DFT results

an adlayer of Me-amd on Al/Cu-terminated θ-CuAl2(101), 1.41 nm² cell, Me-amd: N,N'-dimethylacetamidinate | RPBE//rev-vdW-DF2 (remark: not checked against measurements; the surface itself rearranges; may be far too high, as forms that rebuild the surface were set aside) | adsorbate formation energy, averaged over all adsorbates at 5.0/nm², with respect to CH₄(g), NH₃(g) and H₂(g) 6.89 eV
η2-CuAl(001) (Al/Cu-terminated, axes b < c < a) with an adlayer of F atoms, supercell area of 1.23 nm² | RPBE//rev-vdW-DF2 (remark: not checked against measurements; the surface itself rearranges) | average formation energy per adsorbate with respect to F₂ gas, 6.5 adsorbates/nm² -4.14 eV
adlayer of EtCp on Al-terminated NiAl(100), supercell area of 1.0 nm² | r2SCAN+rVV10//rev-vdW-DF2 (remark: not checked against measurements; at best metastable in rev-vdW-DF2; a forced packing, past saturation) | mean energy of formation per adsorbate from CH₄(g) and H₂(g) at 5.0 per nm² 7.23 eV
surface-bound SiCl on the mixed Si/Ti-terminated (0001) plane of Ti₅Si₃, supercell area of 1.44 nm² | r2SCAN+rVV10//rev-vdW-DF2 (remark: not checked against measurements; run without spin, with rev-vdW-DF2's change with spin added; the program warned about an electronic state) | adsorbate formation energy, averaged over all adsorbates at 0.7/nm², with respect to SiH₄(g), HCl(g) and H₂(g) -1.73 eV | adsorbate formation energy, averaged over all adsorbates at 2.1/nm², with respect to SiH₄(g), HCl(g) and H₂(g) -1.75 eV | adsorbate formation energy, averaged over all adsorbates at 11.1/nm², with respect to SiH₄(g), HCl(g) and H₂(g) -1.14 eV
Al-terminated Ni₂Al₃(101̄1) with an adlayer of N atoms, supercell area of 1.21 nm² | r2SCAN+rVV10//rev-vdW-DF2 (remark: not checked against measurements; lies above a mixture of thinner and denser layers in rev-vdW-DF2) | average formation energy per adsorbate with respect to N₂ gas, 6.6 adsorbates/nm² -1.81 eV | average formation energy per adsorbate with respect to N₂ gas, 8.3 adsorbates/nm² -1.65 eV
N adatom overlayer on Al/Ru-terminated RuAl(110), supercell area of 1.01 nm² | RPBE//rev-vdW-DF2 (remark: not checked against measurements; the surface itself rearranges; may be far too high, as forms that rebuild the surface were set aside) | average formation energy per adsorbate with respect to N₂ gas, 14.8 adsorbates/nm² 0.47 eV | average formation energy per adsorbate with respect to N₂ gas, 15.8 adsorbates/nm² 1.01 eV
adlayer of atomic Ni on Ni/Si-terminated NiSi(010) (axes b < a < c), supercell area of 1.16 nm² | rev-vdW-DF2 (remark: not checked against measurements; the surface itself rearranges; lies above a mixture of thinner and denser layers in rev-vdW-DF2; may be far too high, as forms that rebuild the surface were set aside) | average formation energy per adsorbed species at 13.9 per square nanometre, referred to solid nickel -0.07 eV
layer of adsorbed C5H7O2 on an Ir(100) slab, 1.86 nm² cell, acac: acetylacetonate | r2SCAN+rVV10//rev-vdW-DF2 (remark: not checked against measurements) | adsorbate formation energy, averaged over all adsorbates at 4.3/nm², with respect to CH₄(g), H₂O(g) and H₂(g) 5.16 eV